First-principles data

Formula  Symmetry  Theory  Result
intermetallic Sr2Pd3GaAl4  P-4m2  DFT-r2SCAN  L* value 88; redness (a*) -4; CIELAB b* 8; C*ab 9
scandium platinum germanide Sc3Pt4Ge4  Immm  DFT-r2SCAN  average atomic basin volume of scandium from Bader analysis 11.3 Å³; average atomic basin volume of platinum from Bader analysis 21.5 Å³; average atomic basin volume of germanium from Bader analysis 17.2 Å³
CuCdCr4Se8  F-43m  r²SCAN+SOC  magnetization due to electron spin 0.44 T
cesium indium oxide Cs3InO3  C2/m  r²SCAN+rVV10  volume 24.6 Å3/atom
calcium rhodium arsenide CaRhAs  I41md  DFT-r2SCAN  first-neighbor distance r(Rh–As) 2.37 Å; first-neighbor distance r(Ca–Rh) 3.09 Å
C12H18Fe3N4O18  P-1  r²SCAN+U+rVV10  hole effective mass along the c axis 2.3 m₀
cesium cadmium lead arsenide CsCdPbAs2  C2/m  r²SCAN+rVV10  principal EFG component Vzz at the Pb site 13.2 ×10²¹ V/m²; EFG asymmetry parameter η at the Pb site 0.84
KH2C10O8S4  P-1  DFT-r2SCAN  average atomic basin volume of potassium from Bader analysis 20.7 Å³; average atomic basin volume of hydrogen from Bader analysis 1.2 Å³; average atomic basin volume of carbon from Bader analysis 8.1 Å³; average atomic basin volume of oxygen from Bader analysis 18.0 Å³; average atomic basin volume of sulfur from Bader analysis 22.4 Å³
B2 YbIr  -  DFT-r2SCAN  real part of the dielectric function at 633 nm -8.5; imaginary part of the relative permittivity at 633 nm 12
CoAuGe2  R-3m  DFT-r2SCAN  imaginary dielectric function ε2 (interband only) at 3 eV 21; imaginary dielectric function ε2 (interband only) at 5 eV 11
intermetallic NiRh6Pt  P4/mmm  DFT-r2SCAN  resistivity × MFP, worst axis 6.26 ×10⁻¹⁶ Ω m²; spin polarization P of the electric current -32 %
cesium strontium neptunium chloride CsSrNpCl6  P-31c  r²SCAN+rVV10 shifted to the HSE06 gap  E_onset (direct absorption, α = 1/μm) 5.12 eV; calculated absorption onset relative to the band gap 1.28 eV; E_onset (direct absorption, α = 10/μm) 5.18 eV; direct-transition absorption coefficient α(589 nm) 0.00 per μm; ideal solar conversion efficiency of a 0.5 micron thick PV cell without phonon-assisted absorption 0.0 %